Crystal  Functional  Remark  Result
hexagonal cobalt(0001)/silicon carbide (110) [F4̄3m]  r2SCAN+rVV10  this method failed a lab check: work of separation  ideal work of separation (W_sep) 3.53 J/m2
rhombohedral alumina(0001)/hexagonal tungsten disulfide (0001)  r2SCAN+rVV10  -  ideal work of separation (W_sep) 0.43 J/m2; shortest interatomic distance across the interface 2.81 Å; dipole potential step across the interface 0.64 eV
rock-salt thorium monoselenide (100)/pyrite-type copper disulfide (100)  r2SCAN+rVV10  -  ideal work of separation (W_sep) 2.26 J/m2; shortest interatomic distance across the interface 2.55 Å; contact potential difference (CPD) -2.44 eV
cubic zinc selenide (110)/fluorite calcium fluoride (110)  r2SCAN+rVV10  -  ideal work of separation (W_sep) 0.63 J/m2; shortest interatomic distance across the interface 2.09 Å; dipole potential step across the interface 2.12 eV